DFT results

formula, case, method, remark, quadrupole coupling C_Q of ¹⁷O [MHz], field-gradient asymmetry η
InGaZnO₄ in the amorphous phase, "O atom (bonded to 2 In and 1 Ga; 3.83 Å from the defect) at an O vacancy holding one H (charge +1; as H on metal; the missing O was bonded to 2 In and 1 Zn; nearest metals In at 2.0 Å, In at 2.2 Å, Zn at 2.6 Å, Ga at 3.4 Å and Ga at 3.6 Å)", r2SCAN, such values missed their lab check; a learned potential made the glass; includes a lasting rearrangement of the glass, 3.32, 0.67